First-principles data

With MACE-MPA-0 (machine-learned potential), we obtain for tetragonal HfTaGe2 (space group No. 123) (remark: without LO-TO splitting) an ω_max(Γ) of 203 cm^-1.

Calculations on trigonal ordered AlSe0.75S0.25 (space group No. 156) (+1% uniaxial strain parallel to [11-20]) with r²SCAN+D3(BJ)-ATM (remark: without LO-TO splitting) yield an ω_max(Γ) of 471 cm^-1.

With DFT-PBE, we obtain for TiAgAl2 (space group P4/mmm) (at 4.5 GPa) (remark: without LO-TO splitting) an ω_max(Γ) of 344 cm^-1.

Calculations on KNbCl6 (space group F-43m) (+2.4% biaxial strain in the (001) plane) with PBE+D3(BJ) (remark: without LO-TO splitting) yield an ω_max(Γ) of 361 cm^-1.